Simulation summary

With rev-vdW-DF2, we obtain for substitutional Au on the In site (4-fold site) in tetragonal In<sub>3</sub>S<sub>4</sub> (I4<sub>1</sub>/amd) (on 1 of 12 sublattice sites) (remark: doubtful: it includes the strain energy of another functional's geometry) a ΔE<sub>sub</sub> of 0.1 eV.